First-principles data

With DFT-r2SCAN, we obtain for Nb2RuAl3 [P63/mmc] a shear modulus of 99 GPa and a Young's modulus of 251 GPa.